DFT results

crystal & system & theory & remark & isotropic C-13 hyperfine coupling of the atom with the largest spin density, charge state -3 [MHz] \\
\hline
a Si vacancy near the interface of nitrided SiO2 on the polar faces of 4H-SiC & 3.2 Å into the 4H-SiC from interface 1, the Si face, (0001), of 4H-SiC against nitrided SiO2, at a site bonded to 4 C & hybrid DFT (HSE06) & one site in one model; this method missed its lab check & 117.9 \\